First-principles data

Q: What does r2SCAN+rVV10 give for an Ir(100)/hexagonal GaN(11-20) junction?
A: The shortest interatomic distance across the interface is 2.12 angstrom and the potential step due to the interface dipole is 0.837 eV.

Q: What does r2SCAN+rVV10 give for an Ir2Si(010)/AlSb(110) junction?
A: The shortest interatomic distance across the interface is 2.37 angstrom and the potential step due to the interface dipole is 1.04 eV.

Task: estimate the r2SCAN+rVV10 result for a LaMg3(100)/hexagonal BN(0001) junction, fit 2.
Answer: shortest interatomic distance across the interface 3.39 angstrom and potential step due to the interface dipole 1.00 eV

Q: What does r2SCAN+rVV10 give for P42/mnm IrO2(110) on Fm-3m RbCl(100)?
A: The shortest interatomic distance across the interface is 2.38 angstrom and the potential step due to the interface dipole is 2.29 eV.

Q: What does r2SCAN+rVV10 give for Fm-3m Co(100) on R-3m B(01-12), fit 2?
A: The shortest interatomic distance across the interface is 1.89 angstrom and the potential step due to the interface dipole is -0.106 eV.

Q: What does r2SCAN+rVV10 give for a Ru(10-10)/Cs2HgO2(001) junction?
A: The shortest interatomic distance across the interface is 2.03 angstrom and the potential step due to the interface dipole is 3.27 eV.

Q: What does r2SCAN+rVV10 give for a HoHg(110)/NaCl(100) junction?
A: The shortest interatomic distance across the interface is 2.89 angstrom and the potential step due to the interface dipole is 1.72 eV.

Q: What does r2SCAN+rVV10 give for a Ni2Si(100)/BaTiF6(10-10) junction?
A: The shortest interatomic distance across the interface is 1.96 angstrom and the potential step due to the interface dipole is -0.0182 eV.